Calculations on the recoil ejection of O from the surface of bare bixbyite In2O3(111) (O recoil perpendicular to and away from the surface, site 1.36 Å below the outermost atom, 4 O–In surface bonds, cell area 1.78 nm², 0 K) with r2SCAN meta-GGA yield an average O-In bond length to the surface before the kick of 2.27 Å, an initial Bader charge of the O recoil atom of -1.27 e and an avg. Bader charge (bonded In neighbors, pre-kick) of 1.88 e.